Sr3Al5 [P63/mmc] by r²SCAN → mean Sr Bader volume 21.6 Å3, mean Al Bader volume 29.3 Å3
Cd4CrPaO8 [R3m] by r2SCAN+U → maximum spin moment within an atomic sphere 2.43 μ_B